Computed values

## LaIrPtGa₂ [Cmme], substitutional Sn impurity at the Ga site (Sn_Ga) (5-fold site), 1 in 12
AM05 results
density of states within about 0.4 eV of the Fermi level: 0.543 states/eV per atom

## antiperovskite Ti₃InN, substitutional Ca impurity at the In site (Ca_In), 1 in 8
r²SCAN+D3(BJ)-ATM results
largest spin moment on one atom: 0.150 μB

## Sc2SbSe [Pnma], (001) surface, 20.2 Å film
optB88-vdW results
work function: 2.56 eV

## Ni₃In [P6₃/mmc], substitutional Zr impurity at the In site (Zr_In), 1 in 6
DFT-r2SCAN results
lattice constant a: 5.290 Å
lattice constant c: 4.186 Å
mean distance from the doped site to its 12 nearest neighbours: 2.652 Å
change in volume per atom: 0.146 %

## fergusonite lanthanum orthoniobate, substitutional Gd impurity at the La site (Gd_La), 1 in 4
EV93 results
net spin moment of the cell: 7 μB
largest spin moment on one atom: 6.758 μB

## ordered Mg₀.₅Cd₀.₅S₀.₂₅Te₀.₇₅ [Pm], substitutional As impurity at the S site (As_S), 1 in 4
DFT-HSE06 results
remark: doubtful: it includes the strain energy of another functional's geometry
substitution energy: 2.55 eV

## alpha-molybdenum diboride
DFT-r2SCAN results
lattice constant a: 3.019 Å
lattice constant c: 3.320 Å
measured: a = 3.05, c = 3.113 Å (AlB2 type, high-temperature form)

## ordered InAs₀.₂Sb₀.₈(100) slab [Imm2], 9.1 Å film
DFT-HSE06 results
calculated smallest direct gap: 1.333 eV

## ordered Mg₀.₅Cd₀.₅Se₀.₇₅Te₀.₂₅(112̄0) slab [R3m], 8.7 Å film
DFT-PBEsol results
surface energy: 0.36 J/m2

## NaIrPb2O6 [R3], In substituting for Pb (site 1 of 2), 1 in 6
DFT-PBEsol results
density of states within about 0.4 eV of the Fermi level: 0.435 states/eV per atom

## Ga2AlAsSe3 [Cm], (010) surface, 7.7 Å film
MGGAC results
remark: doubtful: the cells may differ in a second way, such as a distortion that only some of them made, so their differences needn't come from the stated change
calculated band gap: 2.53 eV

## Ga2AlB2As5 [R3m], (11-20) surface, 5.6 Å film
PET-OMAD-S (machine-learned potential) results
surface energy: 0.58 J/m2

## tetragonal tungstia [P4/ncc], substitutional Fe impurity at the W site (Fe_W), 1 in 8
DFT-r2SCAN results
net spin moment of the cell: 4 μB
largest spin moment on one atom: 1.955 μB

## MgZn2N2 [P-3m1], (11-20) surface, 8.3 Å film
DFT-HSE06 results
calculated band gap: 1.09 eV

## ZrRuI6 [P31m], neutral Zr-on-I antisite (site 2 of 2), 24-atom cell
DFT-HSE06 results
calculated widest gap near the Fermi level: 1.219 eV
calculated gap between filled and empty levels: 1.219 eV
net spin moment of the cell: 1 μB
largest spin moment on one atom: 0.809 μB

## MgCd₂S₃ [Immm], substitutional Se impurity at the S site (Se_S) (site 2 of 2), 1 in 15
PET-OMat-S (machine-learned potential) results
substitution energy: 0.22 eV